DFT-r2SCAN run on CoNiSi (001) (space group Pnma), 7.0 Å film finished: electron work function = 4.63 eV
r²SCAN+SOC run on ZrPo (space group P63/mmc), (10-10) surface, 9.8 Å film finished: electron work function = 3.63 eV
LDA+SOC run on Np (space group P4/nmm) (remark: doubtful) finished: avg. Fermi velocity vF = 1.655 10⁵ m/s
DFT-HSE06 run on Y3MoO6 (space group R-3) finished: theoretical largest spacing between adjacent energy levels near the Fermi level = 3.021 eV, theoretical E_LUMO − E_HOMO = 3.021 eV, largest single-site spin moment (m_max) = 2.010 Bohr magnetons
BLYP run on fcc Ag, Ru_Ag, 1 in 27 (remark: doubtful) finished: DOS within ~0.4 eV of EF = 0.382 states/eV per atom
DFT (LDA) run on B2 RuAl, Lu_Ru, 1 in 16 (remark: doubtful: it includes the strain energy of another functional's geometry) finished: substitution energy = 0.95 eV
SevenNet-l3i5 (machine-learned potential) run on LaAuAs (space group P63/mmc) (remark: doubtful: it relaxed to a cell whose proportions differ from the given one's by over 8%; without LO-TO splitting) finished: top zone-centre optical mode = 139 cm-1
HSEsol run on BaNi2Ga2 (space group I4/mmm), (100) surface, 4.2 Å film finished: electron work function = 2.56 eV